Calculated properties

Compound & Symmetry & System & Method & Remark & Result \\
\hline
reconstructed fluorinated h-La2O3(0001) with F, after substitution of 2.5 O nm⁻² by 2 F apiece & - & reaction O(surface) + 2 HF(g) → 2 F(surface) + H2O(g), 1.20 nm² cell & RPBE//r2SCAN+rVV10 & not checked against measurements; a rebuilt layer, which a real surface needn't reach & mean reaction energy (from zero up to this coverage) -1.60 eV; mean reaction energy (from 1.7 per nm² up to this coverage) -1.91 eV \\
gallium mononitride & - & Pd atom occupying a Ga lattice site (Pd_Ga), charge +1, spin 1, about C3v symmetry, nucleus: Ga with 4 N at 1.94 to 1.99 Å, 5.14 Å from the atom with the most spin & r2SCAN on HSE06 geometries & - & quadrupole coupling eQVzz/h of ⁶⁹Ga 9.61 MHz; net spin on the atom (in its Voronoi cell) -0.001 electrons \\
dissociation of adsorbed CH3CH2OH to adsorbed CH2CH2OH and H on Ru(0001) with 2.5 preadsorbed acetylacetonate ligands per nm² & - & 1.59 nm² cell, acac: acetylacetonate & harmonic transition-state theory on rev-vdW-DF2 & this method missed its lab check on clean surfaces' barriers & log10 of the forward rate constant in s⁻¹ (200 °C) 6.1; log10 of the forward rate constant in s⁻¹ (300 °C) 7.2; log10 of the forward rate constant in s⁻¹ (400 °C) 8.0; log10 of the backward rate constant in s⁻¹ (300 °C, per site at unit coverages) 9.0 \\
TaN & P-62m & interstitial Ir & DFT (r2SCAN) & not checked against measurements; may not be converged with the cell's size & solution energy (against bulk Ir) 7.87 eV \\
dissociation of adsorbed (CH3)3CNH2 to adsorbed CH3C(CH2)(CH3)NH2 and H on Mo(110) with 2.3 preadsorbed acetylacetonate ligands per nm² & - & 1.75 nm² cell, acac: acetylacetonate & RPBE//rev-vdW-DF2 & the layer has a lower arrangement that the search missed; the reactant is unbound in this method, so this means little & activation barrier from the adsorbed reactant 1.07 eV \\
zircon (ZrSiO4) & - & P atom occupying a Si lattice site (P_Si), net spin 1 μB at charge -2 and 0 μB at charge -3, in a metastable form at charge -3 & DFT (r2SCAN) & one charge is never the lowest (negative U); one charge would lose its carrier to a band & mass-weighted displacement ΔQ between the charge states (-2/-3) 2.50 amu^½ Å; largest displacement of an atom between the charge states (-2/-3) 0.34 Å \\
single Ta adatom on clean α-Al2O3(0001) & - & - & transition-state theory on rev-vdW-DF2 with r2SCAN+rVV10's prefactor & the same calculation in r2SCAN+rVV10 missed its lab check on barriers; assumes that the spin changes freely along the path & rate per path of hopping in the easiest direction (25 °C) 1.6e-10 s⁻¹; rate per path of hopping in the easiest direction (100 °C) 5.5e-06 s⁻¹; rate per path of hopping in the easiest direction (250 °C) 0.79 s⁻¹; rate per path of hopping in the easiest direction (400 °C) 580 s⁻¹ \\
H3O⁺-mediated In–N bond hydrolysis in InF2(H2O)–NHIn(OH)2(H2O) (InN cluster model) in aqueous solution & - & 3 further explicit waters, etchant at 1 mol/L, hydrolysis & ωB97M-V/SMD//B3LYP-D4 & this method missed its lab check; the metal has fewer neighbors than in many solids, so may react far more easily than its film; the metal may hold too few waters; ωB97M-V's barriers on metals are below measured ones; forms with a further bridge, which can be much lower, were left out & gas-phase electronic part of the Gibbs energy barrier at 25 °C 216.0 kJ/mol; continuum solvation part of the Gibbs energy barrier at 25 °C -125.9 kJ/mol; zero-point part of the Gibbs energy barrier at 25 °C -11.2 kJ/mol; thermal enthalpy part of the Gibbs energy barrier at 25 °C 1.1 kJ/mol; entropic (-TΔS) part of the Gibbs energy barrier at 25 °C -3.2 kJ/mol \\
titanium & P63/mmc & vacancy-trapped phosphorus, P next to 12 Ti, including the vacancy's formation, P taken from PH3 with release of H2 & RPBE on rescaled r2SCAN geometries & not checked against measurements & solution energy (without zero-point energy) -1.42 eV; solution energy (with zero-point energy from r2SCAN) -1.61 eV \\
bare (-111) surface of monoclinic HfO2 & - & band of the antisymmetric Mo-F stretch of F bonded to Mo (one mode per cell) at the reacting site after the step MoF6 → MoF5* + F*, 1.3 nm² cell & DFT (PBEsol) & not checked against measurements; other bonds also changed, which the equation doesn't show; the product may have lower forms & infrared intensity (per cell, field normal to the surface) 0.0 km/mol \\
amorphous gallium zinc oxide with an atomic Ga:Zn ratio of 2:1 & - & O atom (bonded to 2 Ga and 1 Zn; 3.20 Å from the defect) (the lower in coupling of 2 such) at an O vacancy (charge +2; the missing O was bonded to 3 Ga; nearest metals Ga at 1.9 Å, Ga at 1.9 Å, Ga at 2.1 Å, Ga at 3.2 Å and Zn at 3.5 Å) & DFT (r2SCAN) & such values missed their lab check; a learned potential made the glass; includes a lasting rearrangement of the glass; the sign means little, as η is near 1 & quadrupole coupling C_Q of ¹⁷O -5.46 MHz; field-gradient asymmetry η 0.92 \\
gas-phase oxidative addition MoCp(CO)(NO) + HBr → MoHCpBr(CO)(NO) & - & - & ωB97X-D3(BJ) (ωB97X-V for some structures) & the path may end in a higher isomer of the product & reaction entropy at 298 K and 1 bar -151.4 J/(mol K); zero-point contribution to the reaction enthalpy 10.9 kJ/mol \\
[Hf(C2H4NO2)2(OH)4]²⁻ in aqueous solution & - & pentagonal bipyramidal, singlet, ligand bound by 2 amine N and 1 carboxyl O; ligand, in any protonation state: glycinate & ωB97M-V/SMD//B3LYP-D4 with no outer waters & - & HOMO energy -9.588 eV; LUMO energy (may be a diffuse state) 0.890 eV; continuum solvation energy -842.7 kJ/mol; dipole moment (about the center of mass) 15.62 D \\
beta-Ga2O3 & C2/m & Mo on Ga's site, charge +1, spin 1, on the Ga site with 6 O at a mean 2.00 Å, about C1 symmetry, nucleus: Ga with 6 O at 1.92 to 2.13 Å, 3.16 Å from the atom with the most spin & PBEsol on HSE06 geometries & the isotropic part lacks core polarization & isotropic ⁶⁹Ga hyperfine coupling a 83.9 MHz; axial ⁶⁹Ga hyperfine coupling b (A∥ = a + 2b) 1.38 MHz \\
indium gallium zinc oxide & P2/m & Mg–vacancy defect pair (Mg_Zn–V_In), with its cations ordered, on the In site with 6 O neighbours at a mean 2.19 Å, net spin 1 μB at charge -2 and 0 μB at charge -3 & HISS & the same atoms are lower as another defect; the pair isn't bound at some charges; such values missed their lab check & vertical emission energy if radiative (electron capture at charge -2) 0.50 eV; vertical photoionization energy (electron release from charge -3) 3.24 eV; vertical emission energy if radiative (hole capture at charge -3) 0.80 eV; vertical photoionization energy (hole release from charge -2) 3.55 eV \\
H-terminated Si(100)-(2×1) (one H per dimer atom) & - & Cl atom (in Cl4HMo; bonded to Mo; 5.1 Å above the adsorbate-free surface's top heavy atom) of reacted MoOCl4 (split into Cl4Mo (on H) and O (on Si)), coverage 0.85 per nm² & r2SCAN ΔSCF on r2SCAN+rVV10 geometries & its lab check passed, but had no case like this; other products may be lower; less sure, as electrons probably drifted into a level that the hole pulls down & core-level Cl 2p3/2 binding energy (from the vacuum level of the adsorbate-free surface, calibrated to one measured line) 203.27 eV \\
amorphous indium zinc oxide with an atomic In:Zn ratio of 1:3 & - & O atom (bonded to 4 Zn; 3.25 Å from the defect) at an O vacancy (charge 0; the missing O was bonded to 1 In and 3 Zn; nearest metals Zn at 1.8 Å, Zn at 1.9 Å, In at 2.2 Å, Zn at 2.8 Å and Zn at 3.4 Å) & DFT (r2SCAN) & such values missed their lab check; a learned potential made the glass & quadrupole coupling C_Q of ¹⁷O -1.59 MHz; field-gradient asymmetry η 0.59 \\
amorphous InGaZnO_x (In/Ga/Zn molar ratio 1/3/6) & - & O atom (bonded to 1 In, 1 Ga and 2 Zn; 3.39 Å from the defect) at interstitial H (charge -1; as H on metal; nearest metals Zn at 1.6 Å, Zn at 1.7 Å, Zn at 2.9 Å, Zn at 3.1 Å and Zn at 3.2 Å) & DFT (r2SCAN) & such values missed their lab check; a learned potential made the glass; usually not the lowest form at this charge; includes a lasting rearrangement of the glass & quadrupole coupling C_Q of ¹⁷O -1.78 MHz; field-gradient asymmetry η 0.26 \\
P42/nmc-phase Hf0.5Zr0.5O2 whose cation sites are 12.5% Y and whose O sites are 3.12% vacant, the vacancies compensating the dopant & - & clamped to the polar phase's (001) plane at -2% biaxial strain, in its own lowest orientation, one quasi-random Hf14Zr14Y4O62 cell & r2SCAN+rVV10 & this method missed its lab check & energy relative to the polar Pca21 film -25.5 meV per formula unit \\
ceria (CeO2) & Fm-3m & Er on Ce's site, with the pure elements as reservoirs & r2SCAN with HSE06 band edges & the guest's 4f shell is frozen; not checked against measurements & formation energy with Fermi level in mid gap 1.47 eV; most stable charge with Fermi level in mid gap -1 e \\
non-crystalline Al2SiO5 & - & reaction Al-O + H2 → Al-H + H-O of one molecule with one Al-O bond, lowest found in a search over such bonds & r2SCAN+rVV10 & this method missed its lab check on reaction energies; a learned potential made the glass; the search is unsure in glasses with a metal; the attacked bond doesn't fully break & reaction energy (from the free gas and the empty glass, negative if favourable) 0.26 eV \\
interstitial O near the interface of SiO2 on the polar faces of Al0.25Ga0.75N & - & 0.3 Å into the amorphous SiO2 from interface 2, the N face, (000-1), of Al0.25Ga0.75N against SiO2, bonded to 1 Ga + 1 O + 1 Si at charge +2, bonded to 1 Ga + 1 Si at charge -2 & hybrid DFT (HSE06) & one site in one model; the defect moves or rebonds away from this site; this method missed its lab check & effective correlation energy U (charge +1) 0.44 eV \\
adsorbed SiF3N(CH3)2 on Si/Ti-terminated Ti5Si3(0001) & - & - & rev-vdW-DF2 & the program warned about an electronic state & zero-point energy change on adsorption 0.01 eV; net Bader charge on the adsorbate -1.13 e; work function change on adsorption (one adsorbate per 1.44 nm²) 0.04 eV; highest harmonic wavenumber of the adsorbate 3044 cm-1 \\
first transition state for cleavage of the Al–O bond in the Al2O3 cluster model AlF2(H2O)-OAl(OH)2(H2O) by HF2⁻ in aqueous solution & - & 3 further explicit waters, etchant at 1 mol/L, a path on which the metal first binds the new group; at this point: Al-F forms and 2 H transfers & ωB97M-V/SMD//B3LYP-D4 & - & Al-O Wiberg bond order (bond to the leaving group) 0.38; intrinsic atomic orbital charge on the central Al 1.51 e; intrinsic atomic orbital charge on the leaving O -0.91 e; Al-F Wiberg bond order (forming bond) 0.12 \\
NH2/H-terminated AlN(10-10) (one NH2 on each surface Al, one H on each surface N) & - & band of the Al-N stretch of NH2 bonded to Al and Mo (mixed with the wag of NH2 bonded to Al; 2 modes per cell) at the reacting site after the step N-H* + MoO2Cl2 → N-MoO2Cl* + HCl, 0.9 nm² cell & r2SCAN+rVV10 & the product may have lower forms & mean length of the stretching bonds 1.901 Å; Cartesian force constant between the bond's two atoms (along the bond) 10.2 eV/Å² \\
rhenium & P63/mmc & in tension along [0001], other stresses relaxed & DFT (r2SCAN) & in r2SCAN the structure is unstable, or nearly so, even before it's strained & distance between the Re-Re neighbours that the load stretches most (at 12.5% tensile strain) 2.953 Å; distance between the Re-Re neighbours that the load stretches most (at 15% tensile strain) 2.998 Å; distance between the Re-Re neighbours that the load stretches most (at 17.5% tensile strain) 3.043 Å; distance between the Re-Re neighbours that the load stretches most (at 20% tensile strain) 3.089 Å; distance between the Re-Re neighbours that the load stretches most (at 22.5% tensile strain) 3.135 Å; distance between the Re-Re neighbours that the load stretches most (at 25% tensile strain) 3.181 Å \\
bare wurtzite ZnO(10-10) & - & ordered monolayer of the thiol C6HF5S (R-SH → RS* + H*, R = pentafluorophenyl, H* on a surface anion), 2.98 molecules per nm², 1 per cell & rev-vdW-DF2 & - & mean number of bonds to the surface 2 per molecule; mean bond length from the molecule's S to the surface's Zn 2.42 Å \\
tantalum heminitride & P-31m & vacancy-assisted Y migration, on Ta's site, paired with a vacancy of Ta & optB86b-vdW on r2SCAN geometries & not checked against measurements & solute-vacancy binding energy (positive if they attract) 0.08 eV \\
loss of one H atom from adsorbed BHF2 to the Rh(100) surface, leaving BF2* and H* & - & - & harmonic transition-state theory on rev-vdW-DF2 & this method missed its lab check on barriers; no saddle was found on the path & log10 of the forward rate constant in s⁻¹ (200 °C) 13.0; log10 of the forward rate constant in s⁻¹ (300 °C) 13.1; log10 of the forward rate constant in s⁻¹ (400 °C) 13.1; log10 of the backward rate constant in s⁻¹ (300 °C, per site at unit coverages) 3.8; log10 of the reaction probability per collision from the gas (300 °C) -0.8 \\
4H-carborundum & - & S–C defect pair (S_C–C_i), on the quasi-cubic site of C, net spin 1 μB at charge +3 and 0 μB at charge +2, in a metastable form at charge +2 & DFT (r2SCAN) & the pair isn't bound at some charges; such values missed their lab check & emission width at 0 K (electron capture at charge +3) 0.28 eV \\
reaction Ir(cyclo[CCH2CH2CHCHCH2CH2CH])(EtCp)* → Ir(EtCp)* + cyclo[CCH2CH2CHCHCH2CH2CH]* on Si-terminated IrSi(011) (axes b < a < c) & - & - & r2SCAN+rVV10//rev-vdW-DF2 & the same calculation in rev-vdW-DF2 missed its lab check; the barrier may be far too high, as the path may not begin at the reactant's lowest pose & activation barrier from the adsorbed reactant 1.50 eV \\
[Zr(OH)2(H2O)6]^2+ + C6H6O <=> [Zr(C6H5O)(OH)(H2O)6]^2+ + H2O (aqueous) & - & ligand, in any protonation state: phenolate & PBE0-D3(BJ)/SMD//B3LYP-D4 with no outer waters & not checked against measurements, and ωB97M-V/SMD's mean absolute error on binding constants is 9.3 log units & log10 of the equilibrium constant at 25 °C 1.6 \\